Simulation summary

- tetragonal intermetallic ZrMn4Al8 [I4/mmm, no. 139]: DFT (LDA) density of states within about 0.4 eV of the Fermi energy 0.643 states/eV per atom
- SnSi7C4Ge4 [P3m1], +0.8% biaxial strain in the (0001) plane: DFT-PBE density of states within about 0.4 eV of the Fermi energy 0.118 states/eV per atom
- rhombohedral BaSrHf2Au4Bi4 [R3m, no. 160], fixed BaSrHf2Pt4Bi4 cell: DFT-PBEsol (remark: doubtful) density of states within about 0.4 eV of the Fermi energy 0.473 states/eV per atom
- tetragonal intermetallic MnFe2Ni9 [P4/mmm, no. 123], (001) plane strained biaxially by +0.5%: DFT-PBE density of states within about 0.4 eV of the Fermi energy 0.811 states/eV per atom, spin polarisation of the electronic states near the Fermi level -34.91 %, largest local spin magnetic moment μ_spin 3.186 μ_B